Simulation summary

| formula | symmetry | case | theory | result |
|---|---|---|---|---|
| CdHgTe2 | P3m1 | +1% uniaxial strain along [11-20], other dimensions held | GGA-PBEsol | lowest optical phonon frequency at Γ (imaginary shown as negative) 22.84 cm^-1 |
| PbAl2ZrO6 | P4/mmm | - | SevenNet-0 (machine-learned potential) | lowest optical phonon frequency at Γ (imaginary shown as negative) -226.1 cm^-1 |
| CaZn3S4 | P3m1 | - | GGA-PBEsol | lowest optical phonon frequency at Γ (imaginary shown as negative) 19.15 cm^-1 |
| wurtzite InP | - | at 1 GPa | Vashishta (force field) | lowest optical phonon frequency at Γ (imaginary shown as negative) 68.25 cm^-1 |
| Mo2SSe3 | - | sheet | CHGNet 0.3.0 (machine-learned potential) | lowest optical phonon frequency at Γ (imaginary shown as negative) 104.2 cm^-1 |
| wurtzite InAs | P63mc | -1% biaxial strain in the (11-20) plane | GGA-PBEsol | lowest optical phonon frequency at Γ (imaginary shown as negative) 33.17 cm^-1 |
| Hg₂CdSTe₂ | Imm2, orthorhombic | - | GGA-PBEsol | lowest optical phonon frequency at Γ (imaginary shown as negative) 15.51 cm^-1 |
| SiGe | P3m1, trigonal | at 3 GPa | GFN1-xTB (tight binding) | lowest optical phonon frequency at Γ (imaginary shown as negative) 43.37 cm^-1 |
| CrCl₃ | - | atomically thin sheet | r2SCAN meta-GGA | lowest optical phonon frequency at Γ (imaginary shown as negative) 112.1 cm^-1 |
| Cd₃MgS₂Se₂ | Cmm2, orthorhombic | - | r2SCAN meta-GGA | lowest optical phonon frequency at Γ (imaginary shown as negative) 47.40 cm^-1; ε∞ (isotropic average) 5.363; directionally averaged long-wavelength refractive index 2.316 |
| ZnSnO₃ | Cm, monoclinic | - | MACE-MPA-0 (machine-learned potential) | lowest optical phonon frequency at Γ (imaginary shown as negative) 66.29 cm^-1 |
| InGaAlP3 | P3m1 | - | PET-OMAD-S (machine-learned potential) | lowest optical phonon frequency at Γ (imaginary shown as negative) 37.55 cm^-1 |
| ZrTi₂NiSi₄ | Pmm2, orthorhombic | - | PET-OMat-S (machine-learned potential) | lowest optical phonon frequency at Γ (imaginary shown as negative) 28.74 cm^-1 |
| K₅AgSe₃ | P-62m, hexagonal | - | PET-OMat-S (machine-learned potential) | lowest optical phonon frequency at Γ (imaginary shown as negative) 25.26 cm^-1 |
| Ni₃Al | Pm-3m, cubic | on the lattice of Ni3Sb | GGA-PBEsol | lowest optical phonon frequency at Γ (imaginary shown as negative) 160.4 cm^-1 |
| ω-Ti | - | at 8 GPa | r2SCAN meta-GGA | lowest optical phonon frequency at Γ (imaginary shown as negative) 159.3 cm^-1 |
| HfSi₂ | I4/mmm, tetragonal | - | GGA-PBE | lowest optical phonon frequency at Γ (imaginary shown as negative) 162.1 cm^-1 |
| InYAl₂N₄ | P-42m, tetragonal | - | rev-vdW-DF2 | lowest optical phonon frequency at Γ (imaginary shown as negative) 133.2 cm^-1 |
| NaAlGe | F-43m, cubic | - | DFT-LDA | lowest optical phonon frequency at Γ (imaginary shown as negative) 243.0 cm^-1 |
| Ta₂Si₃C₅ | R3m, rhombohedral | - | PET-OMat-S (machine-learned potential) | lowest optical phonon frequency at Γ (imaginary shown as negative) 68.80 cm^-1 |
| BaNa₂S₂ | P-3m1, trigonal | - | PET-OMAD-S+D3(BJ) (machine-learned potential) | lowest optical phonon frequency at Γ (imaginary shown as negative) 111.1 cm^-1 |
| Pb₃VN₃ | Cmcm, orthorhombic | - | PET-OMAD-S (machine-learned potential) | lowest optical phonon frequency at Γ (imaginary shown as negative) -129.4 cm^-1 |
| PbCuO2 | P4/mmm | - | GGA-PBE | lowest optical phonon frequency at Γ (imaginary shown as negative) -78.58 cm^-1 |
| MgAlGaO₄ | Imma, orthorhombic | - | GGA-PBEsol | lowest optical phonon frequency at Γ (imaginary shown as negative) 151.9 cm^-1; ε∞ (isotropic average) 3.384; directionally averaged long-wavelength refractive index 1.840 |
| Pb₂MgSe₂Te | P-3m1, trigonal | +2.4% uniaxial strain along [0001] | r2SCAN meta-GGA | lowest optical phonon frequency at Γ (imaginary shown as negative) 38.32 cm^-1 |
| Fe₃Co₂Pd | P-3m1, trigonal | - | MACE-MPA-0 (machine-learned potential) | lowest optical phonon frequency at Γ (imaginary shown as negative) 126.2 cm^-1 |
| PtNiCuAl₃ | P3m1, trigonal | - | MACE-MPA-0 (machine-learned potential) | lowest optical phonon frequency at Γ (imaginary shown as negative) 78.17 cm^-1 |
| elpasolite Cs₂LiYCl₆ | - | at 3 GPa | GGA-PBE | lowest optical phonon frequency at Γ (imaginary shown as negative) 49.73 cm^-1; ε∞ (isotropic average) 3.104 |
| K₂Al₂SO₃ | R-3m, rhombohedral | - | SevenNet-0 (machine-learned potential) | lowest optical phonon frequency at Γ (imaginary shown as negative) -171.8 cm^-1 |
| TaAs2 | P6222 | - | PET-OMat-S (machine-learned potential) | lowest optical phonon frequency at Γ (imaginary shown as negative) 52.82 cm^-1 |
| L10 NiFe | P4/mmm, tetragonal | +0.75% uniaxial strain along [001] | EAM (force field) | lowest optical phonon frequency at Γ (imaginary shown as negative) 367.6 cm^-1 |
| RhAgCd₄ | I4/mmm, tetragonal | - | MACE-MPA-0 (machine-learned potential) | lowest optical phonon frequency at Γ (imaginary shown as negative) 35.51 cm^-1 |